Simulation summary

| compound | symmetry | case | method | remark | result |
|---|---|---|---|---|---|
| CdHg3S2Te2 | R3m | - | DFT (LDA) | - | atomic volume 28.9 A^3/atom |
| Cs2KNb3O9 | P3m1, no. 156 | - | DFT (PBEsol) | - | static εr 18.0 |
| Pb5S3Se2 | Immm | - | MACE-MPA-0 (machine-learned potential) | without LO-TO splitting | ω_max(Γ) 235 cm⁻¹ |
| NaAlAsH | P63mc | +1% uniaxial strain along [11-20] | DFT (PBEsol) | - | elastic strain energy 0.484 meV/atom; stress along the uniaxial loading direction (positive for tension) 0.839 GPa |
| AgPSnS4 | Imma | - | DFT (PBEsol) | - | atomic volume 20.6 A^3/atom |
| Co4MnFe3 | Im-3m, no. 229 | - | DFT (r2SCAN) | - | density ρ 8.276 g/cm^3; mean nearest-neighbour (NN) spacing 2.462 Å; unit-cell edge length a 5.686 Å; avg. distance from Fe to its 8 NNs 2.462 Å; avg. distance from Mn to its 8 NNs 2.462 Å |
| Nb3Ru | Immm, no. 71 | - | RPA@r²SCAN | - | total energy with respect to the P4/mmm structure 29.23 meV/atom |
| La2O2BrI | P4mm, no. 99 | - | DD-r²SCANH | - | calculated bandgap energy 5.46 eV |